Computed values

r²SCAN+D3(BJ) predicts that Si2H2Cl4 (P21/c) (remark: doubtful) has a hole mass (harmonic mean over directions) of 5.845 m_e. HSE06 gives post-aragonite SrCO3 (Pmmn) (remark: doubtful) a hole mass (harmonic mean over directions) of 1.675 m_e. PBEsol gives GeSi5 (P2/c) (+1% biaxial strain in the (001) plane) (remark: doubtful: the gap is so narrow that the bands may be inverted) a hole mass (harmonic mean over directions) of 0.202 m_e.